Calculations on Cs2GaScO4 [No. 10] with DD-PBE0 yield a calculated bandgap of 4.09 eV.
With GGA-PBEsol, we obtain for W3Ta [No. 223] a density of states N(E) averaged over approximately EF ± 0.2 eV of 0.716 states/eV per atom, a polycrystalline shear modulus in the Voigt-Reuss-Hill approximation of 105.0 GPa, a polycrystalline Young's modulus (Hill) of 280.7 GPa, a C11 of 562.5 GPa, a C12 of 147.8 GPa and a C44 of 64.13 GPa.
Calculations on HfTiN2O [No. 107] with HISS+SOC yield an atomic volume of 15.5 Å^3/atom.
Calculations on InGaP2 [No. 65] (at 3 GPa) with GGA-PBEsol yield an atomic volume of 23.0 Å^3/atom.
With HSE06 hybrid DFT, we obtain for BaLa [No. 187] an atomic volume of 48.8 Å^3/atom.
Calculations on BAl6Sb6As [No. 160] with PET-OMAD-S (machine-learned potential) (remark: without LO-TO splitting) yield a highest-frequency Γ mode without LO–TO splitting of 533 cm-1.
With GGA-PBEsol, we obtain for Zr2AlC [R3m] (on the lattice of Ti2AlC) a density of states N(E) averaged over approximately EF ± 0.2 eV of 0.687 states/eV per atom and an average Fermi velocity of 3.175 10⁵ m/s.
Calculations on Mo2CuAl [P4/mmm] with r2SCAN+rVV10 yield an atomic volume of 14.3 Å^3/atom.
With r2SCAN meta-GGA, we obtain for CsRbLi2Sn2S4 [Cm] (remark: without LO-TO splitting) a highest-frequency Γ mode without LO–TO splitting of 445 cm-1.
Calculations on Zr3Sn2S5Se5 [No. 156] with r2SCAN+D3(BJ) yield a calculated bandgap of 0.56 eV.
Calculations on In3Ga4P6As [No. 160] (-3% biaxial strain in the (0001) plane) with HSE06 hybrid DFT yield an atomic volume of 22.0 Å^3/atom.
Calculations on magnesium metasilicate post-perovskite with vdW-DF3-opt1 yield a calculated bandgap of 5.10 eV. When MgSiO3 (enstatite, Pbca) is measured, the band gap is 8.8 eV (300 K, normal-incidence specular reflectance).
With GGA-PBEsol, we obtain for Sc3Sb [Pm-3n] a Poisson's ratio (Hill) of 0.267, a longitudinal acoustic velocity (polycrystalline average) of 5.007 km/s, a shear sound speed (polycrystalline) of 2.823 km/s and a Debye characteristic temperature from elastic data of 334.2 K.
With WC, we obtain for copper(II) metavanadate (CuV2O6) [No. 2] (+1% uniaxial strain along [001], other dimensions held) a net spin moment of 0.11 Bohr magnetons per atom.
Calculations on SnSi3 [Pmmn] with HSE06 hybrid DFT yield a calculated bandgap of 0.85 eV.
With GGA-PBEsol, we obtain for Ir3In [Pm-3m] (on the lattice of Pt3In) (remark: without LO-TO splitting) a highest-frequency Γ mode without LO–TO splitting of 184 cm-1.